First-principles data

Crystal	Symmetry	Case	Theory	Remark	Result
VAsBr	-	2D sheet	PBE	doubtful	ionization potential (IP) 4.03 eV
BaSrHfSnO₆	F4̄3m, #216	-	PBE	-	enthalpy of formation -2.75 eV atom⁻¹